DFT results

formula, space group, system, functional, result
L12 AuCu3, Pm-3m, "(311) surface, 6.7 Å film", WC, work function 4.64 eV
hafnium indium sulfide (Hf6In2S), Fm-3m, "(111) surface, 15.8 Å slab", HISS, work function 4.04 eV
Zr2WTi2C5, R3m, "Al substituting for Zr (site 1 of 2), 1 in 8", DFT-PBEsol, density of states within about 0.4 eV of the Fermi level 0.244 states/eV per atom
barium strontium oxide (BaSr5O6), C2/m, "(010) surface, 5.5 Å slab", hybrid DFT (HSE06), electron affinity 1.57 eV